DFT results

At the PBE+D3(BJ) level, hafnium(IV) chloride in No. 13 (uniaxial strain ε = -0.5% along [001]) shows a CBM effective mass of 2.59 mₑ. According to DFT-r2SCAN, VSnPtSe6 in No. 156 has a DOS within ~0.2 eV of EF of 0.337 states/eV per atom, a spin polarization near the Fermi level of 73.75 % and a largest atomic spin magnetic moment of 1.605 Bohr magnetons. According to DFT-PBE, CdZnAsF in P-6m2 (at 6 GPa) has a volume per atom of 20.1 Å³ per atom. According to PET-OMAD-S (machine-learned potential), Zn5SSe3Te in No. 44 (biaxial ε∥ = +3%, (001) plane) has a volume per atom of 23.3 Å³ per atom. At the DFT-PBE level, GeMo3C3Sn in No. 156 (under 20 GPa) shows a DOS within ~0.2 eV of EF of 0.535 states/eV per atom. According to r2SCAN+rVV10, GaBAsSb in No. 160 (cell parameters taken from InBAsSb) has a theoretical energy gap of 0.00 eV. According to DFT-PBEsol, CaCu5-type LaCu5 has a volume per atom of 15.2 Å³ per atom. According to DFT-PBE, Si5NbC3N3 in No. 156 has a ρ of 4.185 g/cc, a mean nearest-neighbour (NN) spacing of 1.931 Å, a lattice parameter a of 2.896 Å, a c-axis length of 17.01 Å and an average distance from the Si site to its 6 nearest neighbors of 2.128 Å. At the DFT-PBEsol level, Zn2SnSe2Te in P3m1 (at 1.5 GPa) (remark: doubtful: it relaxed to a cell whose proportions differ from the given one's by over 8%) shows a volume per atom of 22.1 Å³ per atom. At the DFT-PBEsol level, yttrium monoaluminate in No. 167 (applied [0001]–[1-100] shear of +2.25%) shows a mean nearest-neighbour (NN) spacing of 1.952 Å, a smallest first-neighbour distance of yttrium of 2.226 Å and a longest Y bond length in the first coordination shell of 2.236 Å. At the DFT (LDA) level, GeSi5N8 in No. 6 shows a CBM effective mass of 0.50 mₑ. According to DFT (LDA), InAl2 in I4/mmm (at 12 GPa) (remark: doubtful) has a Fermi velocity averaged over the Fermi surface of 11.81 10⁵ m/s.